DFT results

PET-OMAD-S (machine-learned potential) run on ordered Ge₀.₇₅Si₀.₂₅ in P6̄m2, No. 187, As dopant on a Ge site (AsGe) (site 1 of 3), 1 in 24 finished: substitution energy = 0.37 eV
PBE+D3(BJ) run on ordered Ge₀.₅Si₀.₅O₂ in Cmmm, No. 65, Cl dopant on an O site (ClO) (next to 2 Ge and 1 Si), 1 in 16 (remark: doubtful: it includes the strain energy of another functional's geometry) finished: substitution energy = 6.90 eV
LDA run on monoclinic Ge₂In₂O₇, Pb dopant on an In site (PbIn), 1 in 6 (remark: doubtful: it includes the strain energy of another functional's geometry) finished: substitution energy = 2.07 eV
PBE+D3 run on Cd2SSe in R-3m, Cl substituting for S, 1 in 7 finished: substitution energy = -0.92 eV
PW91 run on NaPSn in P6₃mc, No. 186, Bi dopant on a Sn site (BiSn), 1 in 8 (remark: doubtful: it includes the strain energy of another functional's geometry) finished: substitution energy = 0.84 eV
GGA-PBEsol run on LiZn3 in P63/mmc, Cu substituting for Li, 1 in 6 (remark: doubtful) finished: substitution energy = 0.34 eV
GGA-PBE run on ordered GaAs₀.₂₅P₀.₂₅Sb₀.₅ in Pm, No. 6, Si dopant on a P site (SiP), 1 in 4 finished: substitution energy = 1.04 eV
GGA-PBEsol run on Ge, P at a substitutional site (PGe), 1 in 32 finished: substitution energy = 0.57 eV
RPBE run on ordered Nb₀.₂₅Ta₀.₇₅O₂ in P4/mmm, No. 123, In dopant on a Nb site (InNb), 1 in 4 (remark: doubtful: it includes the strain energy of another functional's geometry) finished: substitution energy = -1.28 eV
GGA-PBEsol run on Co₂Ge₂Y in I4/mmm, No. 139, Ni dopant on a Co site (NiCo), 1 in 10 finished: substitution energy = -0.02 eV
r²SCAN run on Sr2TiNbO6 in I4/m, Ba substituting for Sr, 1 in 6 (remark: doubtful: two programs disagree under PBEsol) finished: substitution energy = 0.11 eV
SevenNet-0 (machine-learned potential) run on ordered In₀.₆₂₅Al₀.₃₇₅P₀.₂₅Sb₀.₇₅ in Pm, No. 6, N dopant on a P site (NP) (next to 3 Al and 1 In), 1 in 4 finished: substitution energy = 0.91 eV
r2SCAN+D3(BJ) run on SSeW in P3m1, No. 156, Sb dopant on a Se site (SbSe) (site 2 of 4), 1 in 12 (remark: doubtful: it includes the strain energy of another functional's geometry) finished: substitution energy = 2.45 eV
PET-OMAD-S (machine-learned potential) run on HfN₃TiZr in P3m1, No. 156, W dopant on a Hf site (WHf), 1 in 4 finished: substitution energy = 3.75 eV
r²SCAN run on ordered W₀.₇₅Mo₀.₂₅Si₂ in Cmmm, No. 65, As dopant on a Si site (AsSi) (next to 1 Mo, 5 Si and 4 W), 1 in 24 finished: substitution energy = 1.30 eV
GGA-PBE run on CsO₆Os₂ in I4₁/amd, No. 141, Rb dopant on a Cs site (RbCs), 1 in 4 finished: substitution energy = 0.09 eV
PET-OMat-S (machine-learned potential) run on LiPt₇ in Fm3̄m, No. 225, Cu dopant on a Pt site (CuPt) (next to 2 Li and 10 Pt), 1 in 28 finished: substitution energy = -0.03 eV
GGA-PBEsol run on Al₂LuO₆Sc in P3̄m1, No. 164, Cl dopant on an O site (ClO) (site 1 of 3), 1 in 18 (remark: doubtful: it includes the strain energy of another functional's geometry) finished: substitution energy = 5.54 eV
GGA-PBEsol run on SnSi2Ge3 in Cm, P substituting for Ge (site 6 of 6), 1 in 18 (remark: doubtful) finished: substitution energy = 0.37 eV
PBE+D3(BJ) run on ordered InSe₀.₅S₀.₅ in P6̄m2, No. 187, Te dopant on a Se site (TeSe), 1 in 8 finished: substitution energy = 0.60 eV
PET-OMat-S (machine-learned potential) run on Al₂Si₂Sr in P3̄m1, No. 164, Pb dopant on an Al site (PbAl), 1 in 12 finished: substitution energy = 1.32 eV
MACE-MPA-0 (machine-learned potential) run on ordered Mg₀.₇₅Zn₀.₂₅O in R3̄m, No. 166, N dopant on an O site (NO) (next to 6 Mg), 1 in 36 finished: substitution energy = 4.96 eV
SevenNet-l3i5 (machine-learned potential) run on defect chalcopyrite Al₂Se₄Zn, Ge dopant on an Al site (GeAl) (site 1 of 2), 1 in 10 finished: substitution energy = 1.91 eV
r²SCAN run on cubic diamond (C), P at a substitutional site (PC), 1 in 54 (remark: doubtful: it includes the strain energy of another functional's geometry) finished: substitution energy = 6.57 eV
PET-MAD-S 1.6 (machine-learned potential) run on ordered GeS₀.₂₅Se₀.₅Te₀.₂₅ in Pm, No. 6, I dopant on a Se site (ISe) (site 1 of 2), 1 in 8 (remark: doubtful: it includes the strain energy of another functional's geometry) finished: substitution energy = 0.51 eV
GGA-PBE run on Si4GeC3 in P-43m, B substituting for Ge, 1 in 4 (remark: doubtful: it includes the strain energy of another functional's geometry) finished: substitution energy = -2.23 eV
r²SCAN run on BAl3P2As2 in P3m1, Zn substituting for B, 1 in 4 finished: substitution energy = -0.89 eV
GGA-PBEsol run on Cl₃PY₂ in P4/mmm, No. 123, S dopant on a P site (SP), 1 in 4 finished: substitution energy = -2.20 eV
GGA-PBE run on La2Pt3AuSi4 in C2, Al substituting for Si (site 1 of 2), 1 in 12 (remark: doubtful: it includes the strain energy of another functional's geometry) finished: substitution energy = -0.38 eV
GGA-PBEsol run on Cr3Si in Pm-3n, Ti substituting for Cr, 1 in 24 finished: substitution energy = -0.19 eV
r2SCAN+D3(BJ) run on Ti2SSe3 in P3m1, Te substituting for Se (site 2 of 3), 1 in 12 finished: substitution energy = 0.78 eV
PBE+D3(BJ) run on ordered W₀.₇₅Mo₀.₂₅Te₂ in Pm, No. 6, I dopant on a Te site (ITe) (site 8 of 8), 1 in 16 finished: substitution energy = -0.13 eV